DFT results

crystal & symmetry & case & functional & remark & result \\
\hline
Ta$_{2}$CrS$_{6}$ & No. 12 & isolated sheet, 1-layer-thick film & PBEsol+DMFT & - & long-time d-shell moment in the paramagnet (maximum over sites) 2.743 μB; largest instantaneous d-electron local moment 3.060 μB \\
NbPd$_{5}$Al & No. 123 & neutral Al-site vacancy, vs. pure elements, 28 atoms/cell & r2SCAN & - & E$_{form}$ 2.46 eV \\
IrCo$_{3}$ & No. 187 & - & MACE-MPA-0 (machine-learned potential) & - & volume per atom 12.1 Å³/atom \\
TaNb5As2P4 & P1 & neutral As vacancy (site 1 of 2), 48-atom cell, from the pure elements & HSE06 & doubtful: it includes the strain energy of another functional's geometry & E$_{form}$ 4.32 eV \\
Sr3BiO6 & R-3 & - & HSE06 & - & mean density of states in a window of roughly ±0.4 eV centred on E$_{F}$ 0.839 states/eV per atom; G$_{Hill}$ 32.54 GPa; aggregate Young's modulus Y (VRH) 86.10 GPa; elastic stiffness c11 148.0 GPa; elastic stiffness c12 77.49 GPa; elastic stiffness c13 43.18 GPa \\
RhNi3Se8 & P-3m1 & sheet, 2 layers & PBEsol+DMFT & - & computed bandgap 0.00 eV \\
Bi$_{2}$Te$_{2}$S & No. 2 & neutral S-site vacancy, vs. pure elements, 30 atoms/cell & HSE06 & doubtful: it includes the strain energy of another functional's geometry & E$_{form}$ 1.20 eV \\
TaS2 & R-3m & Ge substituting for S (site 1 of 2), 6.25% Ge & TASK & - & mean density of states in a window of roughly ±0.4 eV centred on E$_{F}$ 0.400 states/eV per atom \\
Ge2SnF8 & C2/m & - & HSE06+BSE & - & E$_{B}$ of the lowest-lying direct exciton 1.294 eV; spectral position of the lowest-energy bright exciton 3.686 eV; index of refraction n at a wavelength of 589 nm accounting for electron-hole attraction 1.869 \\
Na$_{2}$HgSnSe$_{4}$ & No. 82 & - & LDA & - & computed widest DOS gap near the Fermi level E$_{F}$ 0.932 eV; computed electronic gap between occupied and empty levels 0.932 eV \\
MgZn$_{3}$SeTe$_{3}$ & No. 8 & (010) surface plane, thickness t = 4.3 Å & PBEsol & - & conduction band minimum below the vacuum level 3.04 eV \\
Mg$_{25}$Mn$_{2}$Se$_{27}$ & No. 160 & well-separated dopants & HISS & - & computed widest DOS gap near the Fermi level E$_{F}$ 3.778 eV; computed electronic gap between occupied and empty levels 3.778 eV; total spin moment m$_{s}$ of the cell 10 μB; largest local magnetic moment (spin contribution) 4.598 μB \\
La$_{2}$Ni$_{3}$IrSn$_{4}$ & No. 115 & neutral Sn-site vacancy (site 1 of 3), vs. pure elements, 30 atoms/cell & PBEsol & - & E$_{form}$ 2.64 eV \\
SnSiO$_{4}$ & No. 173 & - & PBEsol & - & enthalpy of formation -2.03 eV/atom \\
Cs$_{2}$KIrO$_{6}$ & No. 225 & F atom occupying an O lattice site, substitution level 1/24 & r2SCAN & doubtful: the cells may be in different spin or electronic states, so their differences needn't come from the stated change & energy of substitution -3.35 eV \\
In$_{2}$S$_{2}$Te & No. 109 & Br atom occupying a S lattice site, substitution level 1/12 & HSE06 & - & computed widest DOS gap near the Fermi level E$_{F}$ 1.562 eV; computed electronic gap between occupied and empty levels 0.000 eV \\